Computed values

With MEAM (force field), we obtain for the (11-20) surface of CoCu (R-3m) (8.6 Å film) a specific surface energy of 1.7 J m-2.

Calculations on the (11-20) facet of HfMoN<sub>2</sub> (P-6m2) (slab thickness = 7.2 Å) with r²SCAN yield a specific surface energy of 1.3 J m-2.

With PW91, we obtain for the (110) facet of LaVN<sub>2</sub>F<sub>2</sub> (Imma) (slab thickness = 8.0 Å) a specific surface energy of 0.6 J m-2.

With LDA, we obtain for the (110) facet of B2 NiAl (slab thickness = 6.1 Å) (remark: doubtful: it includes the strain energy of another functional's geometry) a specific surface energy of 2.0 J m-2.

Calculations on the (010) facet of Fe<sub>3</sub>Co (Cmmm) (slab thickness = 8.1 Å) with GGA-PBE yield a specific surface energy of 2.4 J m-2.

With GGA-PBE, we obtain for the (001) facet of NaCl-type ScBi (slab thickness = 15.0 Å) (remark: doubtful: it includes the strain energy of another functional's geometry) a specific surface energy of 0.4 J m-2.

With GGA-PBE, we obtain for the (100) facet of CoCdAs (P4/nmm) (slab thickness = 10.0 Å) (remark: doubtful: it includes the strain energy of another functional's geometry) a specific surface energy of 0.6 J m-2.

With GGA-PBE, we obtain for the (010) surface of monoclinic ZrO2 (P21/c) (5.2 Å film) a specific surface energy of 2.1 J m-2. In experiments on ZrO2 (monoclinic, P21/c), the mean surface energy is 3.4 J/m² (surface enthalpy, anhydrous surface, averaged over facets, calorimetry on nanoparticles).